Calculated properties

harmonic transition-state theory on r2SCAN+rVV10//rev-vdW-DF2 gives SiHBr2(a) → SiHBr(a) + Br(a) on the Si-terminated (112) face of the tetragonal polymorph of WSi2 (remark: the same calculation in rev-vdW-DF2 missed its lab check on barriers; the surface itself rearranges; no saddle, as the path falls straight to the products) a log10 of the backward rate constant in s⁻¹ (300 °C, per site at unit coverages) of 6.0.

harmonic transition-state theory on optB88-vdW//rev-vdW-DF2 gives the reaction Ru(MeCp)2* + O* → Ru(cyclo[C(CH2)CHCHCHCH])(MeCp)* + OH* on Ru(0001) (remark: the same calculation in rev-vdW-DF2 missed its lab check on barriers; an adsorbate's ring lies on the surface, and has nearly left its metal) a log10 of the backward rate constant in s⁻¹ (300 °C, per site at unit coverages) of -9.3.

harmonic transition-state theory on r2SCAN+rVV10//rev-vdW-DF2 predicts that the reaction SiFI3* → SiI3* + F* on Ni/Si-terminated NiSi(010) (axes b < a < c) (remark: the same calculation in rev-vdW-DF2 missed its lab check on barriers; an adsorbate has partly split; it probably has a faster way to split; only an estimate, as no saddle converged; a reactant or product has no intact minimum) has a log10 of the backward rate constant in s⁻¹ (300 °C, per site at unit coverages) of -0.8.

harmonic transition-state theory on optB88-vdW//rev-vdW-DF2 gives the decomposition of chemisorbed or physisorbed SiCl2CH2CHCH2 to surface-bound SiClCH2CHCH2 and Cl on Co/Si-terminated CoSi2(110) (remark: the same calculation in rev-vdW-DF2 missed its lab check on barriers; the surface itself rearranges) a log10 of the backward rate constant in s⁻¹ (300 °C, per site at unit coverages) of 12.7.

harmonic transition-state theory on r2SCAN+rVV10//rev-vdW-DF2 predicts that *CH3CH2I → *CH3CHI + *H on CO*-precovered Ir(111), 7.8 CO* nm⁻² (surface cell area 1.03 nm²) (remark: the same calculation in rev-vdW-DF2 missed its lab check on clean surfaces' barriers; the layer rearranges into a higher form than its reference, and a lower one may exist; an adsorbed state may be short-lived; the barrier may be too high, as the path starts above the reactants' lowest state) has a log10 of the backward rate constant in s⁻¹ (300 °C, per site at unit coverages) of 3.0.

harmonic transition-state theory on rev-vdW-DF2 gives the surface reaction between Al(CH3)3Cl* and Rh(CO)2* giving Al(CH3)2Cl* and Rh(CH3)(CO)2* on rhodium (100) (remark: this method missed its lab check on barriers; the path may rise further; only an estimate, as no saddle converged; further bonds break past the saddle) a log10 of the backward rate constant in s⁻¹ (300 °C, per site at unit coverages) of -0.1.

harmonic transition-state theory on optB88-vdW//rev-vdW-DF2 predicts that the reaction SiH2Cl2* → SiHCl2* + H* on Co/Si-terminated CoSi(100) precovered with 1.9 (EtCp) per nm² (surface cell area 1.56 nm²) (remark: the same calculation in rev-vdW-DF2 missed its lab check on clean surfaces' barriers) has a log10 of the backward rate constant in s⁻¹ (300 °C, per site at unit coverages) of 12.8 and a log10 of the reaction probability per collision from the gas (300 °C, if the layer doesn't block it) of 0.0.

harmonic transition-state theory on optB88-vdW//rev-vdW-DF2 predicts that the reaction NH* → H* + N* on Al/Co-terminated CoAl(110) precovered with 6.6 Al(CH3) per nm² (surface cell area 0.91 nm²) (remark: the same calculation in rev-vdW-DF2 missed its lab check on clean surfaces' barriers; the barrier may be too high, as the path starts above the reactants' lowest state; the layer rearranges into a higher form than its reference, and a lower one may exist) has a log10 of the backward rate constant in s⁻¹ (300 °C, per site at unit coverages) of 0.0.